Calculated properties

When neutral antisite Ti on the Ir sublattice (Ti_Ir) in Ti3Ir intermetallic (Immm) (36-atom supercell, Ti-rich conditions) is calculated with BLYP (remark: doubtful: it includes the strain energy of another functional's geometry), the ΔEf is 0.52 eV.
We ran PBEsol on a neutral Se vacancy (V_Se) (site 2 of 2) in Y6GeP2Se3 (P-1) (36-atom supercell, referenced to the pure elements) (remark: doubtful: it relaxed to a cell whose proportions differ from the given one's by over 8%) and found that its ΔEf is 4.25 eV.
When a neutral Ca vacancy (V_Ca) in calcium bismuth tantalum oxide Ca2BiTaO6 (R-3) (30-atom supercell, referenced to the pure elements) is calculated with LAK (remark: doubtful: it includes the strain energy of another functional's geometry), the ΔEf is 7.17 eV.
When a neutral Ru-on-Ga antisite in RuCoGa2 (Fm-3m) (32-atom cell, from the pure elements) is calculated with PBEsol, the ΔEf is 1.73 eV.
When a neutral Nb-on-As antisite in AsNbO4 (P-1) (36-atom cell, from the pure elements) is calculated with r2SCAN+D3(BJ)-ATM (remark: doubtful: it includes the strain energy of another functional's geometry), the ΔEf is -1.14 eV.
We ran r2SCAN+SOC on a neutral Hf vacancy (V_Hf) (site 1 of 4) in hafnium carbide Hf7C3 (R-3m) (30-atom supercell, Hf-rich conditions) (remark: doubtful: it includes the strain energy of another functional's geometry) and found that its ΔEf is 3.17 eV.
When a neutral O vacancy (V_O) (next to 3 Al and 1 Li) in spinel LiAl5O8 (56-atom supercell, referenced to the pure elements) is calculated with MACE-MPA-0 (machine-learned potential), the ΔEf is 7.61 eV.
When a neutral C vacancy (V_C) (site 1 of 2) in Hf6ZrC3N4 (C2/m) (42-atom supercell, referenced to the pure elements) is calculated with PBEsol, the ΔEf is 1.61 eV.
When a neutral Ga vacancy (site 1 of 3) in Sr3Ga3N5 (P-1) (44-atom cell, from the pure elements) is calculated with PBEsol, the ΔEf is 5.44 eV.
We ran r2SCAN+SOC on a neutral W vacancy (V_W) in zirconium tungsten silicide Zr2WSi2 (P4/mbm) (30-atom supercell, referenced to the pure elements) (remark: doubtful: it includes the strain energy of another functional's geometry) and found that its ΔEf is 2.03 eV.
When neutral interstitial H (H_i) in potassium actinium chloride KAcCl4 (P4/mmm) (24-atom supercell, referenced to the pure elements) is calculated with MACE-MPA-0 (machine-learned potential), the ΔEf is 1.91 eV.
We ran vdW-DF2 on a neutral La vacancy (V_La) in barium lanthanum ruthenium oxide BaLa2RuO6 (R-3) (40-atom supercell, referenced to the pure elements) (remark: doubtful: it includes the strain energy of another functional's geometry) and found that its ΔEf is 5.32 eV.
We ran MS1 on neutral interstitial H (H_i) in lanthanum nickel gold arsenide La2Ni3AuAs4 (P-4m2) (30-atom supercell, referenced to the pure elements) (remark: doubtful: it includes the strain energy of another functional's geometry) and found that its ΔEf is 0.24 eV.
When a neutral Zr vacancy (V_Zr) (site 1 of 3) in zirconium niobium carbide Zr6NbC7 (R-3m) (42-atom supercell, referenced to the pure elements) is calculated with MACE-MPA-0 (machine-learned potential) (remark: doubtful: the cell's symmetry or starting geometry may have kept it from a lower structure), the ΔEf is 7.82 eV.
We ran MACE-MPA-0 (machine-learned potential) on a neutral Pd vacancy (V_Pd) in Pd4Zn2GaSn intermetallic (P4/mmm) (32-atom supercell, referenced to the pure elements) and found that its ΔEf is 1.06 eV.
We ran r2SCAN+rVV10 on a neutral S vacancy (V_S) (site 3 of 5) in Ti2Mo2S5Te3 (P3m1) (36-atom supercell, referenced to the pure elements) and found that its ΔEf is 1.29 eV.
When a neutral Cu vacancy (V_Cu) in yttrium iridium copper phosphide Y2Ir4CuP3 (P-4m2) (40-atom supercell, referenced to the pure elements) is calculated with PBEsol, the ΔEf is -0.41 eV.
When neutral antisite Sb on the Ga sublattice (Sb_Ga) (site 2 of 4) in Ga7AsSb6 (Imm2) (28-atom supercell, referenced to the pure elements) is calculated with HSE06 (remark: doubtful: it includes the strain energy of another functional's geometry), the ΔEf is 2.28 eV.
When neutral antisite Ca on the Y sublattice (Ca_Y) in CaYSeS (R3m) (28-atom supercell, referenced to the pure elements) is calculated with HSE06 (remark: doubtful: it includes the strain energy of another functional's geometry), the ΔEf is -0.31 eV.
We ran SCAN+rVV10 on a neutral In vacancy (4-fold site) in In4SnO8 (C2/m) (26-atom cell, from the pure elements) (remark: doubtful: it includes the strain energy of another functional's geometry) and found that its ΔEf is 8.86 eV.
When a neutral Si vacancy (next to 5 Si, 2 Ta and 3 W) in TaWSi4 (C2/m) (36-atom cell, from the pure elements) is calculated with r²SCAN, the ΔEf is 2.89 eV.
When a neutral Pd vacancy (11-fold site) in MgPd5Ga (P4/mmm) (28-atom cell, from the pure elements) is calculated with r²SCAN, the ΔEf is 1.16 eV.
When a neutral As vacancy (V_As) (site 2 of 2) in In5N2As2Sb (Cm) (30-atom supercell, referenced to the pure elements) is calculated with PBEsol, the ΔEf is 0.77 eV.
We ran r2SCAN+D3(BJ) on a neutral W vacancy (V_W) (site 2 of 3) in NbW3S3Se5 (Cm) (24-atom supercell, referenced to the pure elements) (remark: doubtful: the cell, or its vacuum, may be too small for this result) and found that its ΔEf is 3.76 eV.